{"formula": "Mn2IrGe", "sg": "P4/mmm", "xc": "HSE03", "atomic volume [Å3/atom]": 14.6}
{"formula": "tetragonal InSiSrZn2", "sg": "I4mm", "xc": "HSE12s", "calculated energy band gap [eV]": 0.00}